Compound; Space group; Theory; Result
Na2CdCoO4; I-4; r2SCAN+U; "minimum Co–O interatomic distance 1.78 Å; minimum Cd–O interatomic distance 2.20 Å; minimum Na–O interatomic distance 2.30 Å"
Sn2SiSe4; P21/m; r2SCAN+rVV10; "minimum Si–Se interatomic distance 2.27 Å; minimum Sn–Se interatomic distance 2.71 Å"
In2GaTiBr6; P-1; r2SCAN+U+rVV10; "minimum Ti–Br interatomic distance 2.56 Å; minimum Ga–Br interatomic distance 3.03 Å; minimum In–Br interatomic distance 3.24 Å"
LaMgPt; Pnma; r2SCAN; "minimum Mg–Pt interatomic distance 2.81 Å; minimum La–Pt interatomic distance 3.08 Å"
Cs2TaF7; C2/c; r2SCAN; "minimum Ta–F interatomic distance 1.95 Å; minimum Cs–F interatomic distance 2.92 Å"
MgZr2Pd9; P4/mmm; r2SCAN; "minimum Zr–Pd interatomic distance 2.76 Å; Pd–Pd nearest-neighbor distance 2.80 Å; minimum Mg–Pd interatomic distance 2.81 Å"
Rb2B10O14(OH)4·H2O; P-1; r2SCAN; "minimum H–O interatomic distance 0.97 Å; minimum B–O interatomic distance 1.34 Å; minimum Rb–O interatomic distance 2.76 Å"
HfTi5Pd6; Cmmm; r2SCAN; "Ti–Ti nearest-neighbor distance 2.71 Å; minimum Ti–Pd interatomic distance 2.74 Å; minimum Hf–Pd interatomic distance 2.81 Å"
Y2MgTe3; R-3c; r2SCAN+rVV10; "minimum Y–Te interatomic distance 3.06 Å; minimum Mg–Te interatomic distance 3.08 Å"
Li3ScF6; P-3c1; r2SCAN; "minimum Li–F interatomic distance 1.91 Å; minimum Sc–F interatomic distance 2.01 Å"
Sr3RhTi2O9; P4/mmm; r2SCAN; "minimum Ti–O interatomic distance 1.93 Å; minimum Rh–O interatomic distance 1.96 Å; minimum Sr–O interatomic distance 2.76 Å"
CaZrBi; P4/nmm; r2SCAN+rVV10; "Zr–Zr nearest-neighbor distance 3.13 Å; minimum Zr–Bi interatomic distance 3.14 Å; minimum Ca–Bi interatomic distance 3.20 Å"
PbGd2I2; P-3m1; r2SCAN+rVV10; "minimum Pb–Gd interatomic distance 3.08 Å; minimum Gd–I interatomic distance 3.20 Å"
C26H32N10NiS2; P-1; r2SCAN+rVV10; "minimum C–H interatomic distance 1.07 Å; minimum C–N interatomic distance 1.18 Å; minimum C–S interatomic distance 1.63 Å; minimum Ni–N interatomic distance 2.05 Å"
Sc2MgGe2; P4/mbm; r2SCAN; "Ge–Ge nearest-neighbor distance 2.47 Å; minimum Mg–Ge interatomic distance 2.75 Å; minimum Sc–Ge interatomic distance 2.78 Å"
Sr3TeO6; R-3; r2SCAN; "minimum Te–O interatomic distance 1.94 Å; minimum Sr–O interatomic distance 2.45 Å"